{"compound": "CH₃CHCHN(CH₃)CH₃ on the (101) face of Al/Cu-terminated θ-CuAl₂", "method": "rev-vdW-DF2", "shortest N-Al distance (adsorbate N, surface Al) [Å]": 2.22, "length of the longest C-C bond within the adsorbed species [Å]": 1.49, "longest C-N bond length in the adsorbate [Å]": 1.49}